First-principles data

Task: estimate the r2SCAN+rVV10 result for the reaction Si-O + CH3OH → Si-OCH3 + H-O of one molecule with one Si-O bond in borophosphosilicate glass with three B and two P to 14 Si (modelled as Si28B6P4O75) (at one 1.63 Å bond picked for a low transition state, with the attacked Si bonded to 4 O, and the leaving O to 1 P and 1 Si at an angle of 151° to the bond, in the product) (remark: the glass is a bond-switching model).
Answer: atoms-in-molecules (AIM) charge on the Si undergoing attack 3.26 e, partial charge (Bader) on the leaving O -1.47 e, q_Bader(O of the molecule) -1.39 e and AIM charge on the hydrogen atom being transferred 0.70 e

Task: estimate the r2SCAN+rVV10 result for the reaction Si-O + CH3OH → Si-OCH3 + H-O of one molecule with one Si-O bond in Si₃₆O₇₅H₆ model of amorphous SiO₂ with a 1:6 OH-to-Si ratio (in the product for a single 1.61 Å bond picked because its product lies low, with 4 O on the attacked Si and 2 Si on the leaving O at 141° to the bond) (remark: the glass is a bond-switching model).
Answer: atoms-in-molecules (AIM) charge on the Si undergoing attack 3.26 e, partial charge (Bader) on the leaving O -1.48 e, q_Bader(O of the molecule) -1.40 e and AIM charge on the hydrogen atom being transferred 0.67 e

Q: What does r2SCAN+rVV10 give for the reaction Si-Si + H2S → Si-SH + H-Si of one molecule with one Si-Si bond in hydrogenated amorphous silicon, with 10% H (modelled as H12Si108) (at one 2.36 Å bond picked as typical, with the attacked Si bonded to 4 Si, and the leaving Si to 4 Si at angles of 88°, 102° and 111° to the bond, at the transition state) (remark: a learned potential made the glass; other bonds change too)?
A: The atoms-in-molecules (AIM) charge on the Si undergoing attack is 0.12 e, the partial charge (Bader) on the leaving Si is 0.00 e, the q_Bader(S of the molecule) is -0.51 e and the AIM charge on the hydrogen atom being transferred is -0.29 e.

Q: What does r2SCAN+rVV10 give for the reaction Si-CH3 + H2S → Si-SH + CH4 of one molecule with one Si-CH3 bond in hydrogenated amorphous silicon carbide (SiC:H) with 42% H (modelled as Si40C44H60) (at one 1.85 Å bond picked for a low transition state, with the attacked Si bonded to 4 C, and the leaving C to 3 H and 1 Si at angles of 105°, 111° and 116° to the bond, with the molecule beside it, before it reacts) (remark: the glass is a bond-switching model)?
A: The atoms-in-molecules (AIM) charge on the Si undergoing attack is 2.77 e, the partial charge (Bader) on the leaving C is -0.77 e, the q_Bader(S of the molecule) is 0.04 e and the AIM charge on the hydrogen atom being transferred is -0.02 e.

Task: estimate the r2SCAN+rVV10 result for the reaction Si-Si + HCl → Si-Cl + H-Si of one molecule with one Si-Si bond in Si₄₀O₇₀ model of amorphous SiOₓ with x = 1.75 (at one 2.35 Å bond picked for a low transition state, with the attacked Si bonded to 3 O and 1 Si, and the leaving Si to 3 O and 1 Si at angles of 102°, 103° and 132° to the bond, in the product) (remark: the glass is a bond-switching model).
Answer: atoms-in-molecules (AIM) charge on the Si undergoing attack 3.18 e, partial charge (Bader) on the leaving Si 3.12 e, q_Bader(Cl of the molecule) -0.74 e and AIM charge on the hydrogen atom being transferred -0.65 e

Q: What does r2SCAN+rVV10 give for the reaction Si-N + H2S → Si-SH + H-N of one molecule with one Si-N bond in amorphous Si2N2O (at one 1.72 Å bond picked for a low transition state, with the attacked Si bonded to 1 O and 3 N, and the leaving N to 3 Si at angles of 87° and 122° to the bond, with the molecule beside it, before it reacts) (remark: a learned potential made the glass)?
A: The atoms-in-molecules (AIM) charge on the Si undergoing attack is 3.13 e, the partial charge (Bader) on the leaving N is -2.28 e, the q_Bader(S of the molecule) is 0.06 e and the AIM charge on the hydrogen atom being transferred is -0.02 e.

Task: estimate the r2SCAN+rVV10 result for the reaction Si-O + HBr → Si-Br + H-O of one molecule with one Si-O bond in normal-density SiO₂ continuous random network generated by bond switching (at one 1.63 Å Si–O bond picked for a low product, with the attacked Si bonded to 4 O, and the leaving O to 2 Si at 133° to the bond, with the molecule next to it before reaction) (remark: the glass is a bond-switching model).
Answer: atoms-in-molecules (AIM) charge on the Si undergoing attack 3.26 e, partial charge (Bader) on the leaving O -1.62 e, q_Bader(Br of the molecule) -0.18 e and AIM charge on the hydrogen atom being transferred 0.18 e